DFT results

[r²SCAN] tetragonal TaAgPdCu in P4/nmm, No. 129 (remark: doubtful): energy of mixing from TaAg2Cu and TaPd2Cu in the P4/mmm structure = 1.164 meV/atom